Calculated properties

Q: What does LAK on r2SCAN geometries give for an O atom (bonded to 3 Ga; 3.57 Å from the defect) at interstitial H (charge -1; as a hydroxyl; nearest metals Ga at 2.3 Å, Zn at 2.4 Å, Ga at 2.5 Å, Ga at 2.5 Å and Zn at 2.7 Å) in Ga-Zn-O in the amorphous phase (Ga:Zn at. ratio 2:1) (remark: such values missed their lab check; a learned potential made the glass; metals trap two of the electrons; includes a lasting rearrangement of the glass)?
A: The C_Q(¹⁷O) is 5.99 MHz.

Q: What does r2SCAN+rVV10 give for the band of the Al-C stretch of CH3 bonded to Al and Mo (mixed with the Mo-C stretch of CH3 bonded to Al and Mo; one mode per cell) at the reacting site after the step AlHMe2 → AlMe2* + H* on Mo(110) with no preadsorbed species (A_cell = 1.1 nm²) (remark: the product may have lower forms)?
A: The average length of the stretching bonds is 2.087 Å and the bond-parallel Cartesian force constant k∥ between the two bonded atoms is 5.0 eV/Å².